Computed values

orthorhombic ScMgCsF6 (space group Imma) was studied in DFT-r2SCAN, where its theoretical least direct gap slope with log volume equals -1.72 eV and its hydrostatic bulk modulus equals 50.3 GPa.

Within DFT-r2SCAN, tetragonal IrTiCa (space group P4/nmm) is found to have a plasma frequency of 2.97 eV, a rms Fermi velocity of 2.40 ×10⁵ m/s, a resistivity times mean free path of 14.9 ×10⁻¹⁶ Ω m², a lowest plasma frequency of 1.94 eV, a highest plasma frequency of 3.38 eV and a resistivity times mean free path along best axis of 11.8 ×10⁻¹⁶ Ω m².

Within DFT-r2SCAN, rhombohedral ZnPt2Sr (space group R-3m) is found to have a colour CIELAB (L*) of 77, a colour CIELAB (a*) of -1, a colour CIELAB (b*) of 0.00 and a colour CIELAB (C*) of 1.

Within r2SCAN+rVV10 shifted to the HSE06 gap, triclinic C14H9F3N4O (space group P-1) is found to have a refractive index at long wavelengths of 1.82, an electronic permittivity of 3.33, a refractive index at 589 nm of 1.90, a birefringence at long wavelengths of 0.597, a birefringence at 589 nm of 0.711 and a Abbe number of 13.

LiHf2VF11 (space group C2/m) was studied in r2SCAN+U, where its energy of formation equals -3.76 eV per atom.

NaAl(CO3)(OH)2 (space group Imma) was studied in DFT-r2SCAN, where its elastic constant (C44) equals 17.9 GPa, its elastic constant (C55) equals 28.6 GPa and its elastic constant (C66) equals 10.3 GPa.

Within r2SCAN+U, triclinic RuCrLaO6 (space group P-1) is found to have a distance to the next valence band of its spin of 0.00 eV.

Within DFT-r2SCAN, monoclinic Bi3Ga2Au4 (space group C2/m) is found to have an electrons per atom (filled shells, Au 5d) of 9.6, a band centre from the Fermi level (filled shells, Au 5d) of -4.84 eV, an electrons per atom (filled shells, Ga 4s) of 1.3, a band centre from the Fermi level (filled shells, Ga 4s) of -6.38 eV, an electrons per atom (filled shells, Ga 4p) of 2.1 and a band centre from the Fermi level (filled shells, Ga 4p) of -3.95 eV.

monoclinic WIn2O6 (space group P2/c) was studied in DFT-HSE06, where its theoretical band gap equals 3.88 eV.

RaIn2Po4 (space group I422) was studied in r2SCAN+rVV10, where its electron mass (in the ab plane) equals 0.21 m_e and its electron mass (along c) equals 0.22 m_e.

orthorhombic ZnLuRbTe2S (space group Cmcm) was studied in r2SCAN+rVV10, where its energy above hull equals 38 meV/atom, its cohesive energy equals 3.91 eV/atom, its density equals 5.79 g/cm³ and its formation energy with spin-orbit coupling equals -1.369 eV/atom.

Within DFT-r2SCAN, monoclinic Rh2Ca2Si (space group C2/c) is found to have a mean interband ε2 from 800 to 2500 nm of 26.